* monoclinic HfO$_2$, Hf self-interstitial (Hf$_{i}$), net spin 0 μB at charge +4 and 1 μB at charge +3: DFT-HSE06 (remark: an unsure charge correction; the host also self-traps holes; such energies were too low in their lab check) vertical emission energy for radiative hole capture at charge state +3 2.42 eV, vertical hole photoionization energy of the defect in charge state +4 4.10 eV
* diamond cubic Si, substitutional Sc dopant (ScSi), net spin 0 μB at charge +1 and 1 μB at charge 0, in a metastable form at charge 0: DFT-HSE06 (remark: it has rearranged away from the named sites; such energies were too low in their lab check) vertical PL energy, conduction band electron captured by the defect at q = +1 0.66 eV, vertical photoionization energy for electron emission from charge state 0 0.81 eV, vertical emission energy for radiative hole capture at charge state 0 0.33 eV, vertical hole photoionization energy of the defect in charge state +1 0.48 eV
* alpha-Al$_2$O$_3$, Sb replacing Al (SbAl), net spin 1 μB at charge +1 and 0 μB at charge 0: HISS (remark: one charge is never the lowest (negative U); such values missed their lab check) vertical PL energy, conduction band electron captured by the defect at q = +1 2.96 eV, vertical photoionization energy for electron emission from charge state 0 6.24 eV, vertical emission energy for radiative hole capture at charge state 0 3.20 eV, vertical hole photoionization energy of the defect in charge state +1 6.48 eV
* β-Ga$_2$O$_3$, Cu replacing Ga (CuGa), on the Ga site with 6 O neighbours at a mean 2.00 Å, net spin 2 μB at charge 0 and 1 μB at charge -1: DFT-r2SCAN (remark: such energies were too low in their lab check) vertical PL energy, conduction band electron captured by the defect at q = 0 0.34 eV, vertical photoionization energy for electron emission from charge state -1 2.05 eV
* β-N$_4$Si$_3$, As replacing Si (AsSi), net spin 1 μB at charge 0 and 0 μB at charge -1, in a metastable form at charge -1: DD-r2SCAN (remark: one charge is never the lowest (negative U); such values missed their lab check) vertical PL energy, conduction band electron captured by the defect at q = 0 1.50 eV, vertical photoionization energy for electron emission from charge state -1 4.36 eV, vertical emission energy for radiative hole capture at charge state -1 2.59 eV, vertical hole photoionization energy of the defect in charge state 0 5.45 eV
* 4H-SiC (P63mc), Pt on Si's site, on the hexagonal site of Si, net spin 0 μB at charge +2 and 1 μB at charge +1: DFT-r2SCAN (remark: such energies were too low in their lab check) vertical PL energy, conduction band electron captured by the defect at q = +2 2.02 eV, vertical photoionization energy for electron emission from charge state +1 2.53 eV, vertical emission energy for radiative hole capture at charge state +1 0.08 eV, vertical hole photoionization energy of the defect in charge state +2 0.59 eV
* diamond-cubic Ge (Fd-3m), Cu on Ge's site, net spin 2 μB at charge -1 and 1 μB at charge -2: DFT-HSE06 (remark: the spin is unsure; such energies were too low in their lab check) vertical PL energy, conduction band electron captured by the defect at q = -1 0.37 eV, vertical photoionization energy for electron emission from charge state -2 0.48 eV, vertical emission energy for radiative hole capture at charge state -2 0.31 eV, vertical hole photoionization energy of the defect in charge state -1 0.42 eV
* low quartz (O$_2$Si), Re replacing Si (ReSi), net spin 1 μB at charge +2 and 2 μB at charge +1: DFT-r2SCAN (remark: such energies were too low in their lab check) vertical PL energy, conduction band electron captured by the defect at q = +2 4.46 eV, vertical hole photoionization energy of the defect in charge state +2 2.15 eV